Calculated properties

adsorbed antimony cluster of 4 atoms on single-layer MoS$_{2}$, lowest-energy 2D structure, lying flat by r²SCAN+rVV10 → shortest Sb-Sb distance within the cluster 2.77 Å, shortest distance to a surface S atom 3.57 Å, net Bader charge on the cluster 0.18 e, net Hirshfeld spin moment on the cluster 0.0 μB, adhesion energy against the free cluster frozen in this shape (positive if bound) 0.71 eV